First-principles data

| Formula | Case | Method | Remark | Segregation energy per Lu atom from the film center, negative if favored [eV per Lu] |
|---|---|---|---|---|
| a free-standing (0001) film of 6 cation layers cut from hexagonal (P-3m1) La2O3 | indexed on a 3.9 × 3.9 × 6.1 Å cell, 2×2 cell, bare, doped with 1 Lu for La per 53 Å² cell, dopants in the outermost cation layer | PBEsol on r2SCAN+rVV10 geometries | the same calculation in r2SCAN+rVV10 missed its lab check | 0.382 |